Simulation summary

optB86b-vdW gives a 2D sheet of Mn2Ga2Se5 (remark: not the ground state) a work function of 4.24 eV. LDA predicts that a (100)-oriented surface of InAu2Sb [#59] (thickness t = 4.4 Å) has a work function of 4.49 eV. PBEsol gives Ga substituting for Sn in a sheet of HfMoSn2Se8 (1 in 6) (remark: doubtful: the cells may differ in a second way, such as a distortion that only some of them made, so their differences needn't come from the stated change) a work function of 5.46 eV. LDA predicts that a (110)-oriented surface of In2GaTe3 [#139] (thickness t = 6.1 Å) has a work function of 4.71 eV.